DFT results

Rb3CuCd2Cl9 in P-3m1 by r2SCAN+rVV10 => minimum Cu–Cl interatomic distance 2.42 Å, minimum Cd–Cl interatomic distance 2.58 Å, minimum Rb–Cl interatomic distance 3.56 Å
CaCdMnF<sub>6</sub> in P4<sub>2</sub>nm by r2SCAN+U shifted to the HSE06 gap => E<sub>onset</sub> (direct absorption, α = 1/μm) 5.10 eV, calculated absorption onset energy minus bandgap 1.05 eV, E<sub>onset</sub> (direct absorption, α = 10/μm) 7.76 eV, linear absorption coefficient (direct transitions, 589 nm) 0.00 per μm, theoretical maximum power conversion efficiency of a 0.5 μm thick solar cell from direct absorption 0.0 %